{"formula": "hydroxylated monoclinic ZrO2(-111), with 4.5 bridging OH per nm²", "case": "reaction O-H* + Zr(NMe2)4 → O-Zr(NMe2)3* + HNMe2 (first ligand exchange), 1.33 nm² cell", "xc": "HSE06-D3(BJ)//r2SCAN+rVV10", "remark": "r2SCAN+rVV10 missed its lab check on barriers; a higher saddle may lie on the way; a lower path may exist; the path ends above the lowest product, and the step's own rise may be far lower", "overall energy barrier including desorption (largest rise from any state to a later one) [eV]": 0.64}
{"formula": "inward migration of oxygen at the Ni/Si-terminated (010) surface of NiSi", "case": "in the b < a < c setting, the least strongly adsorbed atom of 10.4 O atoms/nm² (6 atoms/cell), the others still on the surface, from the most stable site in the top 2.15 Å to the most stable site 2.15 to 4.3 Å below the surface", "xc": "BEEF-vdW on rescaled rev-vdW-DF2 geometries", "remark": "not checked against measurements; a whole plane shifted sideways, so it may depend on the slab's size; metastable, as a structure with another adatom moved lies lower", "zero-point-exclusive overall barrier height [eV]": 2.12}
{"formula": "fluorinated rutile TiO2(110) (5.2 terminal F/nm², 5.2 bridging F/nm²)", "case": "etch step *TiF + *O + HF(g) + H2O(g) → *TiF-F + *O-H + H2O(g) (HF splitting its H-F bond over TiF and O, with H2O as the proton's relay), 1.15 nm² surface cell", "xc": "RPBE//r2SCAN+rVV10", "remark": "not checked against measurements; a better way to the gas may need less; a higher saddle may lie on the way; sensitive to the slab's thickness; the saddle covers only a later part of the step; the surface is metastable, as it has a lower form", "overall barrier including desorption (largest rise from any state to a later one) [eV]": 1.17}
{"formula": "hydroxylated bixbyite In2O3(111), with 3.4 bridging OH per nm²", "case": "reaction O-H* + InMe3 → O-InMe2* + CH4 (first ligand exchange), 1.78 nm² cell", "xc": "rev-vdW-DF2//r2SCAN+rVV10", "remark": "r2SCAN+rVV10 missed its lab check on barriers; the path ends above the lowest product, and the step's own rise may be far lower", "overall energy barrier including desorption (largest rise from any state to a later one) [eV]": 0.65}